First-principles data

Formula & System & Functional & Ground-state Bader charge of O [e] & Δq_Bader(O) relative to the pristine bulk [e] \\
\hline
monoclinic HfO2 & Mg replacing Hf paired with Ti replacing Hf, charge 0, atom: O with 1 O at 1.49 Å, 1 Mg at 2.05 Å and 1 Hf at 2.19 Å, 2.0 Å from the defect & DFT (r2SCAN) & -0.73 & 0.56 \\